Computed values

| crystal | symmetry | case | theory | remark | work function Φ [eV] |
|---|---|---|---|---|---|
| cubic YPtSb (110) surface | F-43m, cubic | d$_{slab}$ = 6.9 Å | r2SCAN | doubtful | 3.67 |